Simulation summary

According to r2SCAN, Sc₂ZrN (Immm) has an average volume per atom of 18 Å^3/atom. At the r2SCAN+U level, Bi2NiCoO6 (P21/c) shows an average volume per atom of 11 Å^3/atom.